First-principles data

H-terminated Si(100)-(2×1) (one H per dimer atom), band of the symmetric stretch of H bonded to two B (the lower in wavenumber of 2 such; one mode per cell) at the reacting site after the step Si-H* + B2H6 → Si-B2H5* + H2, 1.2 nm² cell by PBEsol (remark: not checked against measurements; the product may have lower forms) → infrared intensity (per cell, field normal to the surface) 0.0 km/mol